Simulation summary

PET-MAD-S 1.6 (machine-learned potential) gives BaCaAu2Sb2 in P-3m1 a minimum optical phonon frequency ω_min at the Γ point (imaginary modes negative) of 45.46 cm^-1.

optPBE-vdW predicts that Pt2Se3Te in P3m1 (at 2 GPa) has a minimum optical phonon frequency ω_min at the Γ point (imaginary modes negative) of 38.59 cm^-1.

r2SCAN gives Ga2AlPTe3 in Cm a minimum optical phonon frequency ω_min at the Γ point (imaginary modes negative) of 37.78 cm^-1.

r2SCAN gives Ca3Se2Te in P-3m1 a minimum optical phonon frequency ω_min at the Γ point (imaginary modes negative) of 82.65 cm^-1, a directionally averaged lattice thermal conductivity κL at room temperature of 6.640 W/(m K), an in-plane (⊥ c) lattice thermal conductivity at room temperature of 6.667 W/(m K), a c-axis lattice thermal conductivity at room temperature of 6.587 W/(m K) and an average lattice thermal conductivity of the isotopically pure crystal at room temperature of 6.973 W/(m K).

HSE06 predicts that Ir2PdMg3 in Cmmm has a minimum optical phonon frequency ω_min at the Γ point (imaginary modes negative) of 66.11 cm^-1.

EAM (force field) predicts that Ag5Al in P4/mmm (-1.5% uniaxial strain along [100]) has a minimum optical phonon frequency ω_min at the Γ point (imaginary modes negative) of 50.18 cm^-1.

rVV10 predicts that PbCl4 in I-42m (at 1.5 GPa) has a minimum optical phonon frequency ω_min at the Γ point (imaginary modes negative) of 57.89 cm^-1.

LDA predicts that KAuC2 in P42/mmc (remark: doubtful: it relaxed to a cell whose proportions differ from the given one's by over 8%) has a minimum optical phonon frequency ω_min at the Γ point (imaginary modes negative) of 28.08 cm^-1.

PBEsol predicts that Pb3Zn2SeTe4 in R3m (on the lattice of Hg3Zn2SeTe4) has a minimum optical phonon frequency ω_min at the Γ point (imaginary modes negative) of -32.39 cm^-1.

LDA gives HfPt2Zn in P4/mmm a minimum optical phonon frequency ω_min at the Γ point (imaginary modes negative) of 62.57 cm^-1.

PBEsol gives MgCdZn4Te6 in Pmm2 a minimum optical phonon frequency ω_min at the Γ point (imaginary modes negative) of 28.77 cm^-1.

HSE06 predicts that Pb2Zn2BiSbF2 in P4mm has a minimum optical phonon frequency ω_min at the Γ point (imaginary modes negative) of 13.86 cm^-1.

r2SCAN predicts that MAX-phase Zr2InN (-0.75% biaxial strain in the (0001) plane) has a minimum optical phonon frequency ω_min at the Γ point (imaginary modes negative) of 65.86 cm^-1.

HSE12s predicts that TaNbCo3Cu in R3m (+3% biaxial strain in the (0001) plane) has a minimum optical phonon frequency ω_min at the Γ point (imaginary modes negative) of 108.3 cm^-1.

r2SCAN gives CsRb2InBr3Cl in Pm (+1.6% biaxial strain in the (001) plane) a minimum optical phonon frequency ω_min at the Γ point (imaginary modes negative) of -26.04 cm^-1, a direction-averaged optical dielectric constant of 2.825 and a zero-frequency electronic refractive index (directional average) of 1.681.

r2SCAN gives NbAuLi in Cmme a minimum optical phonon frequency ω_min at the Γ point (imaginary modes negative) of 39.34 cm^-1.